DFT results

hexagonal Cr₃Ta₂Si in No. 194
functional: r²SCAN
mass per unit volume: 11.13 g cm⁻³
decomposition energy (negative if stable): 22 meV/atom
cohesive energy Ec: 5.46 eV per atom
DOS at the Fermi level: 0.31 per eV per atom